r²SCAN predicts that Ba1 Ca1 O6 Sr1 Ta1 (Cm) has a calculated energy band gap of 0.00 eV.
PBEsol predicts that Ag2 Cu1 Zn3 (Cmmm) has a bulk modulus K of 120 GPa.
HSE06 predicts that Cs2 Ge1 Se1 Te1 (P2₁/m) has a calculated energy band gap of 1.27 eV.
PBEsol gives a neutral vacancy on the Nb sublattice in Al1 Cr3 Nb2 (R-3m) (relative to the pure elements, supercell of 24 atoms) a ΔE_f of 4.85 eV.